Calculations on hexagonal K2SeS [P63mc, no. 186] with LDA (remark: doubtful: it includes the strain energy of another functional's geometry) yield a mixing energy relative to KS and KSe in the P63/mmc structure of 10.97 meV atom⁻¹.